Computed values

formula	space group	case	method	result
magnesium iron titanium oxide MgFeTi<sub>4</sub>O<sub>10</sub>	#38	-	G0W0@HSE06	smallest direct QP gap between same-spin bands from one-shot GW on HSE06 1.83 eV; splitting between majority- and minority-spin conduction band edges in HSE06-based G0W0 0.00 eV; G₀W₀(HSE06) fundamental gap 1.82 eV; splitting between majority- and minority-spin valence band edges in HSE06-based G0W0 0.00 eV
orthorhombic Sr<sub>2</sub>Ge	-	-	DFT (r2SCAN)	E<sub>f</sub> -0.65 eV/atom
Sr<sub>2</sub>(CN<sub>2</sub>)F<sub>2</sub>(0001)	#164	-	DFT (r2SCAN)	surface energy per unit area 0.44 J/m2
Gd3TcO7	Cmcm	-	DFT (r2SCAN)	calculated density 7.84 g/cm³; energy above the convex hull of competing phases 18 meV atom⁻¹; cohesive energy per atom 6.57 eV/atom
Ag<sub>2</sub>MgSiSe<sub>2</sub>S<sub>2</sub>	#5	-	DFT (r2SCAN)	atomic volume 23.3 Å³ per atom
copper scandium selenide CuScSe<sub>2</sub>	#122	-	r²SCAN+rVV10	total magnetic moment per atom 0.00 μ_B/atom
Cu<sub>2</sub>B<sub>2</sub>Se<sub>3</sub>S	#5	-	hybrid DFT (HSE06)	calculated energy band gap 2.36 eV
hafnium telluride HfTe<sub>5</sub>	#63	(041) surface plane	r²SCAN+rVV10	surface energy per unit area 0.23 J/m2